First-principles data

PBEsol predicts that CdHgZn2S4 [I-42m] has an electron effective mass of 0.11 m_e.

PBEsol+U predicts that BaCa2ZnO4 [Cmmm] has an electron effective mass of 0.65 m_e.

HSE06 gives Au2CdSiTe4 [I-4] an electron effective mass of 0.05 m_e.

r2SCAN predicts that Ba4Tl3InBi2As2 [Cm] (remark: doubtful) has an electron effective mass of 0.47 m_e.

LDA predicts that Sr2ScAuO6 [Fm-3m] (remark: doubtful) has an electron effective mass of 0.52 m_e.

TM predicts that PbCu2O2 [I41/amd] has an electron effective mass of 0.33 m_e.

PBEsol gives InGaAlN3 [Cm] an electron effective mass of 0.16 m_e.

PBEsol predicts that RbLaPbF6 [P3] (remark: doubtful) has an electron effective mass of 2.07 m_e.

TASK gives InAl3P3Sb [P3m1] an electron effective mass of 0.36 m_e.

r2SCAN gives ZnInAsS [R3m] an electron effective mass of 0.09 m_e.

PBEsol gives RbLiPtF6 [P312] (remark: doubtful: two programs disagree under PBEsol) an electron effective mass of 6.78 m_e.

r2SCAN predicts that Mn2GeTe4 [I-42m] (remark: doubtful: it relaxed to a cell whose proportions differ from the given one's by over 8%) has an electron effective mass of 0.66 m_e.